compound; space group; theory; result
hexagonal MnScO₃; -; r2SCAN+U; "mean vibrational wavenumber of the Mn sublattice 272 cm^-1; mean vibrational wavenumber of the Sc sublattice 266 cm^-1; mean vibrational wavenumber of the O sublattice 447 cm^-1"
Tb₃CuSiS₇; P6₃; r2SCAN meta-GGA; "mean vibrational wavenumber of the Tb sublattice 102 cm^-1; mean vibrational wavenumber of the Cu sublattice 149 cm^-1; mean vibrational wavenumber of the Si sublattice 398 cm^-1; mean vibrational wavenumber of the S sublattice 257 cm^-1"
Nd4Si2O7Se3; I41/amd; r2SCAN meta-GGA; "mean vibrational wavenumber of the Nd sublattice 125 cm^-1; mean vibrational wavenumber of the Si sublattice 574 cm^-1; mean vibrational wavenumber of the O sublattice 475 cm^-1; mean vibrational wavenumber of the Se sublattice 139 cm^-1"
BiScTeO₆; P-31c; r2SCAN meta-GGA; "mean vibrational wavenumber of the Bi sublattice 88 cm^-1; mean vibrational wavenumber of the Sc sublattice 286 cm^-1; mean vibrational wavenumber of the Te sublattice 251 cm^-1; mean vibrational wavenumber of the O sublattice 428 cm^-1"
CoCrV₄O₁₂; P1; r2SCAN+U; "mean vibrational wavenumber of the Co sublattice 185 cm^-1; mean vibrational wavenumber of the Cr sublattice 284 cm^-1; mean vibrational wavenumber of the V sublattice 385 cm^-1; mean vibrational wavenumber of the O sublattice 428 cm^-1"
MgHg₂S₃; Cmc2₁; r2SCAN+rVV10; "mean vibrational wavenumber of the Mg sublattice 259 cm^-1; mean vibrational wavenumber of the Hg sublattice 56 cm^-1; mean vibrational wavenumber of the S sublattice 240 cm^-1"
AgPtF₆; P-1; r2SCAN meta-GGA; "mean vibrational wavenumber of the Ag sublattice 131 cm^-1; mean vibrational wavenumber of the Pt sublattice 189 cm^-1; mean vibrational wavenumber of the F sublattice 315 cm^-1"
Ag₂MnP₂S₆; C2/c; r2SCAN+rVV10; "mean vibrational wavenumber of the Ag sublattice 77 cm^-1; mean vibrational wavenumber of the Mn sublattice 138 cm^-1; mean vibrational wavenumber of the P sublattice 401 cm^-1; mean vibrational wavenumber of the S sublattice 255 cm^-1"
CuAsTeO₆; P-31c; r2SCAN meta-GGA; "mean vibrational wavenumber of the Cu sublattice 82 cm^-1; mean vibrational wavenumber of the As sublattice 293 cm^-1; mean vibrational wavenumber of the Te sublattice 237 cm^-1; mean vibrational wavenumber of the O sublattice 454 cm^-1"
Si3C; P-4m2; r2SCAN meta-GGA; "mean vibrational wavenumber of the Si sublattice 371 cm^-1; mean vibrational wavenumber of the C sublattice 557 cm^-1"
Co2HfAl; Fm-3m; r2SCAN meta-GGA; "mean vibrational wavenumber of the Co sublattice 205 cm^-1; mean vibrational wavenumber of the Hf sublattice 143 cm^-1; mean vibrational wavenumber of the Al sublattice 297 cm^-1"
β-Sr2SiO4; P21/c; r2SCAN meta-GGA; "mean vibrational wavenumber of the Sr sublattice 139 cm^-1; mean vibrational wavenumber of the Si sublattice 594 cm^-1; mean vibrational wavenumber of the O sublattice 437 cm^-1"
Ba2TeSe5; Cm; r2SCAN+rVV10; "mean vibrational wavenumber of the Ba sublattice 71 cm^-1; mean vibrational wavenumber of the Te sublattice 101 cm^-1; mean vibrational wavenumber of the Se sublattice 120 cm^-1"
Co₂GeO₃; P-1; r2SCAN+U; "mean vibrational wavenumber of the Co sublattice 191 cm^-1; mean vibrational wavenumber of the Ge sublattice 210 cm^-1; mean vibrational wavenumber of the O sublattice 413 cm^-1"
Sc₃SbTe₃; I4₁32; r2SCAN+rVV10; "mean vibrational wavenumber of the Sc sublattice 182 cm^-1; mean vibrational wavenumber of the Sb sublattice 122 cm^-1; mean vibrational wavenumber of the Te sublattice 101 cm^-1"
CuBF₄ (copper(I) tetrafluoroborate); P2₁/c; r2SCAN meta-GGA; "mean vibrational wavenumber of the Cu sublattice 131 cm^-1; mean vibrational wavenumber of the B sublattice 892 cm^-1; mean vibrational wavenumber of the F sublattice 358 cm^-1"
YScF₆; Fm-3m; r2SCAN meta-GGA; "mean vibrational wavenumber of the Y sublattice 204 cm^-1; mean vibrational wavenumber of the Sc sublattice 322 cm^-1; mean vibrational wavenumber of the F sublattice 249 cm^-1"
Sr₃Co(CN)₃; P6₃/m; r2SCAN meta-GGA; "mean vibrational wavenumber of the Sr sublattice 119 cm^-1; mean vibrational wavenumber of the Co sublattice 282 cm^-1; mean vibrational wavenumber of the C sublattice 729 cm^-1; mean vibrational wavenumber of the N sublattice 499 cm^-1"
Sb₂Si₃O₉; P6₃/m; r2SCAN+rVV10; "mean vibrational wavenumber of the Sb sublattice 167 cm^-1; mean vibrational wavenumber of the Si sublattice 593 cm^-1; mean vibrational wavenumber of the O sublattice 497 cm^-1"
GaSe2; P1; r2SCAN+rVV10; "mean vibrational wavenumber of the Ga sublattice 172 cm^-1; mean vibrational wavenumber of the Se sublattice 144 cm^-1"
Na2Ti6O13; C2/m; r2SCAN meta-GGA; "mean vibrational wavenumber of the Na sublattice 109 cm^-1; mean vibrational wavenumber of the Ti sublattice 326 cm^-1; mean vibrational wavenumber of the O sublattice 430 cm^-1"
BiSbTe₃; R3m; r2SCAN+rVV10; "mean vibrational wavenumber of the Bi sublattice 68 cm^-1; mean vibrational wavenumber of the Sb sublattice 87 cm^-1; mean vibrational wavenumber of the Te sublattice 89 cm^-1"
Cu₂ZnSnSe₃S; Cm; r2SCAN meta-GGA; "mean phonon frequency 155 cm^-1; Debye temperature from the first moment of the phonon density of states 298 K; largest gap in the phonon spectrum 45 cm^-1; ZPVE 28.9 meV per atom; specific heat capacity at constant volume cV (T = 298 K) 0.325 J/(g K)"
NaCdSb; Pnma; r2SCAN+rVV10; "mean vibrational wavenumber of the Na sublattice 125 cm^-1; mean vibrational wavenumber of the Cd sublattice 88 cm^-1; mean vibrational wavenumber of the Sb sublattice 101 cm^-1"